Calculated properties

Calculations on gallium nitride in P-6m2 with DFT (PBEsol) yield a heat of formation of 0.30 eV atom⁻¹. When GaN (P63mc) is measured, the formation enthalpy is -160 kJ/mol. With DFT (PBEsol), we obtain for ordered Sn0.25Ge1.75Pb in Cm a heat of formation of 0.23 eV atom⁻¹. Calculations on Hg3SSeTe in P3m1 with PBE+D3(BJ) (remark: doubtful: it includes the strain energy of another functional's geometry) yield a heat of formation of -0.12 eV atom⁻¹. Calculations on W2MoO9 in P4/mmm with DFT (PBE) yield a heat of formation of -2.05 eV atom⁻¹. With DFT (PBEsol), we obtain for In2AuSb3 in Imm2 a heat of formation of 0.05 eV atom⁻¹. With PBE+U, we obtain for Cr2TlO5 in Pmn21 a heat of formation of -1.68 eV atom⁻¹. Calculations on NbW2CN2 in P3m1 with DFT (PBEsol) (remark: doubtful: it includes the strain energy of another functional's geometry) yield a heat of formation of -0.58 eV atom⁻¹. Calculations on InAgO in C2/m with DFT-LDA (remark: doubtful: it includes the strain energy of another functional's geometry) yield a heat of formation of -0.40 eV atom⁻¹. With DFT (PBE), we obtain for Hg2PBr in R3m a heat of formation of -0.22 eV atom⁻¹. With rVV10, we obtain for WHf3Se5Te3 in P3m1 a heat of formation of -0.71 eV atom⁻¹. With DFT (PBEsol), we obtain for VNbN2 in P-3m1 a heat of formation of -1.17 eV atom⁻¹. Calculations on PbSiC2 in P-3m1 with rev-vdW-DF2 yield a heat of formation of 1.05 eV atom⁻¹.